DFT results

## Sc2ZrIn (space group P4/mmm), -2% equibiaxial strain in (001)
PET-OMAD-S (machine-learned potential) results
remark: doubtful: it relaxed to a cell whose proportions differ from the given one's by over 8%
lowest ω_opt(Γ) (< 0 if imaginary): 95.17 cm⁻¹

## Zn6S3SeTe2 (space group P3m1)
DFT-PBEsol results
remark: doubtful: the gap is so narrow that the bands may be inverted
hole conductivity effective mass (directional harmonic mean): 0.222 m_e

## sulfur (S) (space group Cmme), pressurized to 1 GPa
HSE06+D3 results
computed minimum vertical band gap: 1.707 eV

## Cu7Si (space group Fm-3m)
GFN1-xTB (tight binding) results
volume: 13.9 Å³ per atom

## Tl2PdHgCl6 (space group C2/m), sheared by +4.5% between the [001] and [010] axes
DFT-PBEsol results
E_strain: 1.312 meV per atom
shearing stress (τ): 0.335 GPa

## Ba2BeN2 (space group I4/mmm), under uniaxial strain of -1.5% in the [100] direction
DFT-r2SCAN results
lattice parameter c: 12.19 angstrom
calculated density: 5.105 g/cm³
average nearest-neighbor distance: 2.013 angstrom
minimum first-shell distance around N: 1.542 angstrom
d_max from N to its first coordination shell: 1.542 angstrom
mean lateral strain ε_lat: 0.334 %

## Au2Al2S2TeSe (space group P1)
B3PW91 results
computed bandgap: 2.94 eV

## Sn3SeTe2 (space group Immm), on the lattice of Pb3SeTe2
DFT-HSE06 results
computed bandgap: 0.26 eV

## TaNbAs4 (space group Cm), under uniaxial strain of +1.5% in the [001] direction
DFT-PBEsol results
computed bandgap: 0.00 eV

## FrBe2BO3F2 (space group R32), -1% equibiaxial strain in (0001)
DFT-r2SCAN results
perpendicular strain ε_⊥ along the (0001) normal: 1.173 %

## Mo2AlC (space group R-3m)
PET-OMat-S (machine-learned potential) results
volume: 13.6 Å³ per atom

## strontium metaniobate (SrNb2O6) (space group Pbam)
WC results
remark: doubtful: it includes the strain energy of another functional's geometry
formation energy per atom: -3.01 eV atom⁻¹